DFT results

crystal, case, functional, remark, result
"freestanding ZrO2 membrane with (111) faces and 5 cation layers, derived from the cubic Fm-3m polymorph", "at +1.5% biaxial strain, bare, held to its symmetry", r2SCAN+rVV10, not checked against measurements; keeps its phase only while its symmetry is held; the k-mesh can miss a band edge, "electron affinity from the bulk CBM, averaged over both surfaces 3.21 eV"
amorphous SiO2 containing one OH for every six silicon atoms (simulated as Si36O75H6), "reaction Si-O + H2 → Si-H + H-O of one molecule with one Si-O bond, in the product structure for one 1.63 Å bond of the attacked SiO4 unit, selected for low transition-state energy, the leaving O bridging 2 Si at an angle of 138°", r2SCAN+rVV10, the glass is a bond-switching model, Bader charge on the attacked Si atom 3.12 e; QTAIM charge of the leaving O atom -1.47 e; Bader charge on the attacking H atom of the molecule -0.65 e; Bader charge on the transferred H atom 0.66 e